Computed values

## MgRh2PtB [P4/mmm], neutral Rh vacancy, 30-atom cell, from the pure elements
r2SCAN+D3(BJ) results
ΔE$_{f}$: 1.0 eV

## Sc$_{2}$IrAl [Fm-3m], neutral aluminum vacancy, 32-atom cell, μ$_{i}$ = μ$_{i}$(pure element)
r2SCAN+SOC results
ΔE$_{f}$: 0.5 eV